First-principles data

ordered Hf₀.₅Zr₀.₅N(112̄0) in P6̄m2, #187, 4.7 Å film / r²SCAN / density of states within about 0.2 eV of the Fermi energy: 0.636 states/eV per atom
Cs2PdS2 in Cmc21, (100) surface, 5.5 Å film / r²SCAN / ⟨dNN⟩: 2.743 angstrom / distance between the top and bottom atomic planes of the slab: 4.977 angstrom / shortest interatomic contact: 2.152 angstrom
CaCu₃(112̄0) in R3̄m, #166, 8.2 Å film / r²SCAN / workfunction: 3.82 eV
Be₂Ge₂PSbAs₂ in C2, #5 / GGA-PBEsol / E_f: -0.11 eV/atom